Simulation summary

compound; symmetry; case; method; remark; result; expt.
Ba3SrZr2Pb2O12; I4mm; -; DFT (PBEsol); doubtful; hole eff. mass (directional harmonic avg.) 0.764 m0; -
Cd3ZnS2Se2; R3m; -1.5% biaxial strain in the (11-20) plane; DFT (PBEsol); -; "hole eff. mass (directional harmonic avg.) 0.220 m0; elastic strain energy 3.482 meV atom⁻¹; average of the two in-plane principal stresses (tension taken as positive) -1.351 GPa"; -
HgPbSeTe; R3m; -; PBE+D3(BJ); doubtful: the gap is so narrow that the bands may be inverted; hole eff. mass (directional harmonic avg.) 0.724 m0; -
CuInPI; I2_12_12_1; +1.5% shear strain between [010] and [001]; revPBE; doubtful: the differences between the cells may be largely numerical noise or rounding; hole eff. mass (directional harmonic avg.) 0.227 m0; -
hexagonal diamond elemental silicon; P6_3/mmc; +4.5% biaxial strain in the (0001) plane, other dimensions held; SCC-DFTB (tight binding); -; "hole eff. mass (directional harmonic avg.) 0.095 m0; elastic strain energy 58.01 meV atom⁻¹; average of the two in-plane principal stresses (tension taken as positive) 9.282 GPa"; unstrained Si (phase not stated): hole mass = 0.16 m_e (smallest effective mass)
HfZr3O8; I-42m; -; DFT (PBEsol); doubtful; hole eff. mass (directional harmonic avg.) 1.516 m0; -
InAlN2; Cm; +1.5% uniaxial strain along [100]; DFT-LDA; doubtful; hole eff. mass (directional harmonic avg.) 0.504 m0; -
matlockite-type SrFBr; P4/nmm; -3% uniaxial strain along [110]; DFT (PBEsol); doubtful; hole eff. mass (directional harmonic avg.) 4.249 m0; -
Pb2ZrGeN4; Cm; -1% biaxial strain in the (100) plane; DFT (PBEsol); -; "hole eff. mass (directional harmonic avg.) 0.747 m0; elastic strain energy 1.650 meV atom⁻¹; average of the two in-plane principal stresses (tension taken as positive) -1.498 GPa"; -
HgZn3S4; P3m1; +1.12% shear strain between [1-100] and [11-20]; DFT (PBEsol); -; "hole eff. mass (directional harmonic avg.) 0.499 m0; elastic strain energy 0.214 meV atom⁻¹; shear stress σs 0.296 GPa"; -
SrYZnTaO6; F-43m; -; DFT (PBE); doubtful; hole eff. mass (directional harmonic avg.) 0.713 m0; -
H2CdGeO4; Pm; -; PBE+D3(BJ); -; hole eff. mass (directional harmonic avg.) 1.498 m0; -
Hf8O13; R-3; -0.8% biaxial strain in the (10-10) plane; DFT (PBE); doubtful; hole eff. mass (directional harmonic avg.) 0.659 m0; -
ZrPtS2Se2; -; free-standing 2D crystal, +1.5% biaxial strain in its plane; r2SCAN meta-GGA; -; "hole eff. mass (directional harmonic avg.) 0.774 m0; elastic strain energy 4.248 meV atom⁻¹; mean in-plane 2D stress (positive = tensile) 1.226 N/m"; -
InAl2N3; Cc; -; revPBE; -; hole eff. mass (directional harmonic avg.) 0.728 m0; -
ZrSiC2; P6_3mc; -; LAK; -; hole eff. mass (directional harmonic avg.) 0.309 m0; -
theta-Al2O3; C2/m; +3% biaxial strain in the (001) plane; DFT (PBE); -; "hole eff. mass (directional harmonic avg.) 5.491 m0; average of the two in-plane principal stresses (tension taken as positive) 11.24 GPa"; -
PbMgSeTe; P3m1; on the lattice of PbCdSeTe; DFT (PBEsol); -; hole eff. mass (directional harmonic avg.) 0.468 m0; -
WMoS4; P-6m2; -2.4% biaxial strain in the (0001) plane; r2SCAN meta-GGA; -; hole eff. mass (directional harmonic avg.) 0.761 m0; -
ScCu3S3; R-3; -; DFT (PBEsol); -; hole eff. mass (directional harmonic avg.) 0.393 m0; -
BiSbTe3; -; free-standing 2D crystal; DFT-LDA; -; hole eff. mass (directional harmonic avg.) 0.535 m0; -
HfZrO4 (hafnium zirconate); P-4m2; at 3 GPa; DFT-LDA; -; hole eff. mass (directional harmonic avg.) 1.098 m0; -
SnSi5Ge6; Pm; +1.6% uniaxial strain along [100]; GFN1-xTB (tight binding); doubtful: the gap is so narrow that the bands may be inverted; hole eff. mass (directional harmonic avg.) 0.153 m0; -
BaLaBiH8; C2; -; PBEsol+D3(BJ); -; hole eff. mass (directional harmonic avg.) 0.368 m0; -
TiSiC2; P3m1; +2% biaxial strain in the (0001) plane; DFT-LDA; -; hole eff. mass (directional harmonic avg.) 4.245 m0; -
Pb3ZrTi2O9; Cmmm; -; LAK; doubtful; hole eff. mass (directional harmonic avg.) 0.526 m0; -
Ag2TaAsO6; R-3; -; DFT (PBE); -; hole eff. mass (directional harmonic avg.) 1.880 m0; -
Ag4FCl3; P4/mmm; -1% biaxial strain in the (110) plane; DFT (PBEsol); -; "hole eff. mass (directional harmonic avg.) 0.657 m0; elastic strain energy 1.024 meV atom⁻¹; average of the two in-plane principal stresses (tension taken as positive) -0.792 GPa"; -
LiKBr2; P4/mmm; -; DFT (PBE); -; hole eff. mass (directional harmonic avg.) 2.463 m0; -
Cd3HgZn2Se6; Cm; -; DFT (PBE); doubtful: the gap is so narrow that the bands may be inverted; hole eff. mass (directional harmonic avg.) 0.108 m0; -
BeZnS2; R3m; +1% biaxial strain in the (0001) plane; DFT (PBEsol); -; "hole eff. mass (directional harmonic avg.) 0.472 m0; elastic strain energy 1.812 meV atom⁻¹; average of the two in-plane principal stresses (tension taken as positive) 1.719 GPa"; -
MgZnSeTe; R3m; -; GLLB-SC; -; hole eff. mass (directional harmonic avg.) 0.287 m0; -